Calculated properties

crystal, space group, theory, result
C11H15N3O7, "P-1, no. 2", r2SCAN+rVV10, nearest neighbours (H–O) 1.02 Å; nearest neighbours (H–N) 1.03 Å; nearest neighbours (C–H) 1.08 Å; nearest neighbours (C–O) 1.23 Å; nearest neighbours (O–N) 1.23 Å; nearest neighbours (C–C) 1.38 Å
BaInGa3, I4mm, r2SCAN, nearest neighbours (Ga–Ga) 2.68 Å; nearest neighbours (In–Ga) 2.75 Å; nearest neighbours (Ba–Ga) 3.55 Å
Ag2RhZn3, "Cmmm, no. 65", r2SCAN, nearest neighbours (Rh–Zn) 2.59 Å; nearest neighbours (Ag–Zn) 2.65 Å
In2Pd7Sr3, "R-3m, no. 166", r2SCAN, nearest neighbours (Pd–In) 2.70 Å; nearest neighbours (Pd–Pd) 2.76 Å; nearest neighbours (Sr–Pd) 3.25 Å; nearest neighbours (Sr–In) 3.32 Å
BaMgRuIn2, P4/mmm, r2SCAN, nearest neighbours (Mg–Ru) 2.56 Å; nearest neighbours (Ru–In) 2.60 Å; nearest neighbours (Ba–In) 3.64 Å
Al3Ca2MgPt2, "Cm, no. 8", r2SCAN, nearest neighbours (Pt–Al) 2.53 Å; nearest neighbours (Mg–Pt) 2.67 Å; nearest neighbours (Ca–Pt) 2.85 Å
H4K5NS17Sn5Zn4, "I-4m2, no. 119", r2SCAN+rVV10, nearest neighbours (N–H) 1.03 Å; nearest neighbours (Zn–S) 2.32 Å; nearest neighbours (Sn–S) 2.38 Å; nearest neighbours (K–S) 3.13 Å
Cr2GeN, "Cmcm, no. 63", r2SCAN, nearest neighbours (Cr–N) 2.06 Å; nearest neighbours (Cr–Ge) 2.59 Å